At the rev-vdW-DF2 level, the H-transfer step H2O(ad) + hfac(ad) → OH(ad) + hfacH(ad) on the (211) facet of Ir (Hhfac: hexafluoroacetylacetone (enol), hfac: hexafluoroacetylacetonate) (remark: this method missed its lab check) shows an activation energy E_a (reference: reactants adsorbed separately) of 0.21 eV. According to RPBE//rev-vdW-DF2, the reaction Rh(hfac)(CO)2* + O* → Rh(hfac)(CO)* + CO2* on Rh(211) (hfac: hexafluoroacetylacetonate) (remark: the saddle is only one stage's, and another may be higher; DFT didn't follow the whole path) has an activation energy E_a (reference: reactants adsorbed separately) of 1.76 eV.